Calculated properties

yttrium oxybromide in P4/nmm, tetragonal, gap: HSE06
functional: the Bethe-Salpeter equation (on r2SCAN's bands)
S1 exciton binding energy (BSE): 0.417 eV
energy of the first bright exciton relative to the lowest singlet exciton: 200 meV
total oscillator strength of the lowest bright exciton: 1.21 per nm³
oscillator strength of the first bright exciton along its strongest polarization direction: 1.8 per nm³
exciton singlet–triplet splitting: 86.6 meV